HSE06 hybrid DFT predicts that Sn4SSe2Te (space group P4/mmm) has a calculated energy gap of 0.00 eV.
M06-HF gives In2AlN3 (space group P3m1) a calculated energy gap of 7.54 eV.
DD-r2SCANH+SOC predicts that Sr2As2O2S3 (space group #12) has a calculated energy gap of 1.96 eV.
r2SCAN+D3(BJ) predicts that 2H-gallium monosulfide ([11-20] axis strained uniaxially by +1%) has a calculated energy gap of 1.85 eV. As measured, unstrained GaS (P63/mmc) has a band gap of 2.5 eV.
HISS gives WTiSiC3 (space group P3m1) a calculated energy gap of 0.00 eV.
HSE06 hybrid DFT gives Ti2Pt2SnSi (space group P-4m2) a calculated energy gap of 1.48 eV.
rev-vdW-DF2 predicts that SnZr3STe7 (space group P3m1) has a calculated energy gap of 0.00 eV.
DFT-LDA gives CuMo (space group #11) (at the lattice parameters of MoAg) a calculated energy gap of 0.00 eV.
HSE06 hybrid DFT gives SnGa2ZnN4 (space group #82) a calculated energy gap of 1.95 eV.
HSE06 hybrid DFT predicts that Al3InP2As2 (space group #38) ([100] axis strained uniaxially by +3.6%) has a calculated energy gap of 1.95 eV.
HSE06 hybrid DFT predicts that InGa2Al3As4Sb2 (space group Cm) (+3% uniaxial strain along [100], other dimensions held) has a calculated energy gap of 0.65 eV.
rMS-RPBEl predicts that TiCoCuGa (space group F-43m) (at 4 GPa) has a calculated energy gap of 0.00 eV.